Computed values

Q: What does DFT-r2SCAN give for Pd5Al2Si (palladium aluminum silicide) (Pbam)?
A: The mean Pd Bader volume is 18.0 Å^3, the mean Al Bader volume is 6.6 Å^3 and the mean Si Bader volume is 10.4 Å^3.